DFT results

formula	symmetry	case	method	remark	result	experiment
VTa2NbC4	R-3m	-	r2SCAN+rVV10	-	density of states within about 0.4 eV of the Fermi level 0.373 states/eV per atom	-
intermetallic ZrTa$_2$	P6$_3$/mmc	$\mathrm{Ti_{Ta}}$ center (6-fold site), 1/24 substitution	DFT (r2SCAN)	-	density of states within about 0.4 eV of the Fermi level 1.475 states/eV per atom	-
cobalt hafnium silicide Co$_2$HfSi$_2$	I4/mmm	$\mathrm{Fe_{Si}}$ center, 1/10 substitution	hybrid DFT (HSE06)	-	density of states within about 0.4 eV of the Fermi level 0.303 states/eV per atom	-
ZrPtPd4	F-43m	-	DFT-LDA	-	density of states within about 0.4 eV of the Fermi level 0.647 states/eV per atom	-
Sn3Ge4	C2/m	-	DFT (r2SCAN)	-	density of states within about 0.4 eV of the Fermi level 0.049 states/eV per atom	-
intermetallic Sc$_4$NiIn$_3$	P4/mmm	neutral $\mathrm{Sc_{In}}$ center (site 2 of 2), 32-atom supercell	r2SCAN+rVV10	-	density of states within about 0.4 eV of the Fermi level 0.568 states/eV per atom; spin polarisation near the Fermi level 23.03 %; net spin moment of the cell 4.534 μB; largest spin moment on one atom 0.487 μB	-
intermetallic Pt$_2$AgGa$_2$	P4/mbm	neutral $\mathrm{Pt_{Ag}}$ center, 30-atom supercell	DFT (PBEsol)	-	density of states within about 0.4 eV of the Fermi level 0.230 states/eV per atom	-
cobalt(II) telluride (CoTe)	P4/nmm	-	rVV10	-	density of states within about 0.4 eV of the Fermi level 1.034 states/eV per atom	-
intermetallic HfPd$_4$In$_3$	I4/mmm	neutral $\mathrm{Pd_{Hf}}$ center, 32-atom supercell	DFT (r2SCAN)	-	density of states within about 0.4 eV of the Fermi level 0.336 states/eV per atom	-
Pb3CdS4	Pm-3m	-	LAK	-	density of states within about 0.4 eV of the Fermi level 0.085 states/eV per atom	-
intermetallic MgRh$_4$ZnGa$_2$	P4/mmm	$\mathrm{Hg_{Zn}}$ center, 1/4 substitution	DFT (PBEsol)	-	density of states within about 0.4 eV of the Fermi level 0.327 states/eV per atom	-
HfTiN2	R3m	neutral Hf-on-Ti antisite, 28-atom cell	r2SCAN+SOC	-	density of states within about 0.4 eV of the Fermi level 0.352 states/eV per atom	-
barium yttrium sulfide BaY$_2$S$_3$	P$\bar{3}$m1	-	BEEF-vdW	-	density of states within about 0.4 eV of the Fermi level 0.394 states/eV per atom	-
intermetallic Ca$_2$PtAu	Amm2	neutral $\mathrm{Pt_{Au}}$ center, 24-atom supercell	hybrid DFT (HSE06)	-	density of states within about 0.4 eV of the Fermi level 0.304 states/eV per atom	-
titanium bismuth aluminum oxide TiBiAl$_2$O$_6$	R3	$\mathrm{Ru_{Ti}}$ center, 1/4 substitution	BEEF-vdW	-	density of states within about 0.4 eV of the Fermi level 0.246 states/eV per atom; spin polarisation near the Fermi level 64.65 %; net spin moment of the cell 2 μB; largest spin moment on one atom 0.610 μB	-
romarchite (tin monoxide)	-	$\mathrm{Lu_{Sn}}$ center, 1/16 substitution	DFT (r2SCAN)	-	density of states within about 0.4 eV of the Fermi level 0.111 states/eV per atom	-
intermetallic YNi$_4$GaAl$_2$	R$\bar{3}$m	neutral $\mathrm{Ga_{Ni}}$ center (13-fold site), 32-atom supercell	hybrid DFT (HSE06)	doubtful: the average over energy may be far from the value at the Fermi level itself, and can even change the other way	density of states within about 0.4 eV of the Fermi level 0.365 states/eV per atom	-
intermetallic Sc$_3$In$_7$	P$\bar{1}$	$\mathrm{Hf_{Sc}}$ center (next to 10 In and 2 Sc), 1/9 substitution	hybrid DFT (HSE06)	-	density of states within about 0.4 eV of the Fermi level 0.406 states/eV per atom	-
L12-ordered Fe$_3$Pt	-	-	DFT-LDA	-	density of states within about 0.4 eV of the Fermi level 1.570 states/eV per atom; spin polarisation near the Fermi level -0.28 %; largest spin moment on one atom 2.308 μB	ordered moment 2.7 μB (Cu3Au type, for Fe, 4.2 K, atomically ordered)
vanadium manganese selenide VMn$_3$Se$_6$	R3	$\mathrm{Ti_{Mn}}$ center (site 2 of 3), 1/9 substitution	AM05	not the ground state	density of states within about 0.4 eV of the Fermi level 0.832 states/eV per atom; spin polarisation near the Fermi level 0.04 %; net spin moment of the cell 27.16 μB; largest spin moment on one atom 3.215 μB	-
cubic BaFeO$_3$	-	$\mathrm{K_{Ba}}$ center, 1/8 substitution	BEEF-vdW	-	density of states within about 0.4 eV of the Fermi level 0.285 states/eV per atom; net spin moment of the cell 28.72 μB; largest spin moment on one atom 2.901 μB	-
Mo2Ga2C	P63/mmc	Al substituting for Mo, 1 in 16	r2SCAN+D3(BJ)-ATM	-	density of states within about 0.4 eV of the Fermi level 0.386 states/eV per atom	-
cobalt hafnium titanium silicide Co$_{12}$HfTiSi$_8$	P$\bar{6}$m2	-	DFT (PBEsol)	-	density of states within about 0.4 eV of the Fermi level 0.691 states/eV per atom; energy of mixing from Co6TiSi4 and Co6HfSi4 in the P-6m2 structure 0.159 meV/atom	-
TiP-type zirconium monophosphide	-	$\mathrm{Sc_{Zr}}$ center, 6.25% Sc-doped	DFT (r2SCAN)	doubtful: differences from other cells or methods may come from unequal k-meshes, smearings or other settings	density of states within about 0.4 eV of the Fermi level 0.310 states/eV per atom	-
tantalum niobium vanadium carbide TaNb$_3$V$_2$C$_3$	P3m1	-	DFT (r2SCAN)	-	density of states within about 0.4 eV of the Fermi level 0.455 states/eV per atom	-
yttrium gallium antimonide Y$_{10}$Ga$_3$Sb$_3$	P$\bar{6}$2m	neutral $\mathrm{H_{i}}$ center, 32-atom supercell	DFT (PBEsol)	-	density of states within about 0.4 eV of the Fermi level 0.753 states/eV per atom	-
vanadium ruthenium germanide V$_5$RuGe$_2$	P$\bar{4}$m2	-	vdW-DF-cx	-	density of states within about 0.4 eV of the Fermi level 0.634 states/eV per atom	-
Nb2CrMn	P4/mmm	neutral Cr-on-Nb antisite, 32-atom cell	hybrid DFT (HSE06)	-	density of states within about 0.4 eV of the Fermi level 0.527 states/eV per atom	-
platinum cobalt oxide PtCoO$_2$	R$\bar{3}$m	$\mathrm{Te_{Pt}}$ center, 1/7 substitution	DFT (PBEsol)	-	density of states within about 0.4 eV of the Fermi level 0.385 states/eV per atom	-
intermetallic CoPt$_2$Ni$_2$	I4mm	-	SOGGA11	-	density of states within about 0.4 eV of the Fermi level 1.446 states/eV per atom; spin polarisation near the Fermi level -45.22 %; largest spin moment on one atom 1.824 μB	-
ScHfZr6	P-6m2	neutral Zr vacancy (site 2 of 2), 24-atom cell	DFT (PBEsol)	-	density of states within about 0.4 eV of the Fermi level 1.112 states/eV per atom	-
palladium germanide Pd$_4$Ge	Cmmm	neutral $\mathrm{H_{i}}$ center, 30-atom supercell	DFT-LDA	-	density of states within about 0.4 eV of the Fermi level 0.473 states/eV per atom	-